Task: estimate the ωB97M-V/C-PCM//B3LYP-D4 result for Si-O cleavage by aqueous HF/CH3COOH in a Si(OH)F$_2$-OSiH$_3$ cluster representing SiO$_2$ (3 extra explicit H2O, [preassociated etchant] = 1 M, associative mechanism) (remark: this method missed its lab check).
Answer: Δ‡G at 25 °C (greatest increase from the reactants or any preceding local minimum) 50.6 kJ/mol and log10 of the per-bond transition state theory rate in s⁻¹ at 25 °C with 1 M preformed etchant complex 3.9

Task: estimate the RPBE//rev-vdW-DF2 result for Al(CH2CHCH2)(N(CH3)2) adsorbed on Al/Rh-terminated RhAl(110) (remark: the same calculation in rev-vdW-DF2 missed its lab check).
Answer: formation energy relative to Al(s), CH$_4$(g), NH$_3$(g) and H$_2$(g) 4.47 eV